Simulation summary

Crystal	Symmetry	System	Functional	Work function [eV]
Al4CoGd	#63	(010) facet	r2SCAN	4.18
Ni5Ba2Ge4	#12	(001) facet, spin polarization neglected	r2SCAN	2.03
Rh5CaP3	#63	(001) facet	r2SCAN	3.47
Fe5Al8	I-43m	(100) surface	r2SCAN	4.06
Pd3Ge	I4/mcm	(301) surface	r2SCAN	4.56
Cs2Pd3	C2/m	(001) surface	r2SCAN	1.77
Hg3Gd	#194	(11-20) facet	r2SCAN	4.04
In5Ni	#51	(211) facet, spin polarization neglected	r2SCAN	4.07